compound	case	functional	minimum adsorbate–surface C–Rh distance [Å]	minimum adsorbate–surface H–Rh distance [Å]	maximum C–H bond distance in the adsorbate [Å]
CH2 adsorbed on Rh(111) precovered with 1.9 (EtCp) per nm²	1.57 nm² cell	rev-vdW-DF2	2.02	1.80	1.22